Calculated properties

Task: estimate the HSE06 result for wurtzite-kesterite Cu2ZnGeO4.
Answer: calculated least direct gap 1.34 eV

In the lab, CuAlS2 (I-42d) shows a band gap of 3.5 eV (chalcopyrite).
Task: estimate the HSE06 result for chalcopyrite copper aluminum disulfide in I-42d.
Answer: calculated least direct gap 3.16 eV

Task: estimate the HSE06 result for NaAlPo2 in I4/mcm.
Answer: calculated least direct gap 1.47 eV

Task: estimate the HSE06 result for K3BiSe3 in P2_13.
Answer: calculated least direct gap 2.87 eV

Task: estimate the HSE06 result for TlHgAsS3 in Cmce.
Answer: calculated least direct gap 2.47 eV

Task: estimate the HSE06 result for Mg8Os3SiH18 in Pm-3m.
Answer: calculated least direct gap 3.59 eV

Q: What does HSE06 give for Na3MgSbS in P4/nmm?
A: The calculated least direct gap is 1.81 eV.

Task: estimate the r²SCAN+rVV10 result for RbGeBr3 in P21/m.
Answer: calculated least direct gap 3.54 eV

Q: What does HSE06 give for lutetium oxyhydroxide (LuO(OH)) in P2_1/m?
A: The calculated least direct gap is 5.61 eV.

Q: What does HSE06 give for RaCu2S2 in C2/m?
A: The calculated least direct gap is 1.76 eV.

Task: estimate the HSE06 result for Be3ZnPo2Te2 in C2.
Answer: calculated least direct gap 2.43 eV

Q: What does HSE06 give for InGaTeO6 in P312?
A: The calculated least direct gap is 3.56 eV.